First-principles data

PbO, two-dimensional (2D) nanosheet, uniaxial ΔL/L0 = -3% along the in-plane direction orthogonal to a shortest lattice vector | rSCAN | CBM depth below vacuum 1.9 eV
BiSb₃S₆, two-dimensional (2D) nanosheet | RPBE (remark: doubtful: it relaxed to a cell whose proportions differ from the given one's by over 8%) | CBM depth below vacuum 4.8 eV
NaScI₄, two-dimensional (2D) nanosheet | RPBE | CBM depth below vacuum 4.5 eV
Hf₂ZrS₄Se₂, two-dimensional (2D) nanosheet, +3.2% uniaxial strain along the shortest lattice vector, other dimensions fixed | HSE06@PBE | CBM depth below vacuum 4.6 eV